We ran DFT (PBE) on monoclinic NaOH (-3% [100] uniaxial strain) and found that its theoretical minimum direct band gap is 2.916 eV. When the strontium magnesium chloride SrMgCl₄ [R-3m, #166] is calculated with HSE06@PBE, the theoretical minimum direct band gap is 5.640 eV.